Simulation summary

PW6B95-D3(BJ)//ωB97X-D3(BJ) gives the pre-reactive complex of the abstraction ZrF4 + SiCl3 → ZrF3 + SiCl3F in the gas phase (spin doublet) (remark: not checked against measurements) a 298 K enthalpy referenced to the isolated reactants of -20.8 kJ/mol.